Calculated properties

MACE-MPA-0 (machine-learned potential) gives Al7Sb (P-6m2, No. 187) an E_form of 0.13 eV/atom. DFT (PBEsol) gives BaMgIn2Ge (Imm2, No. 44) (remark: without LO-TO splitting) an ω_max(Γ) of 215 cm⁻¹.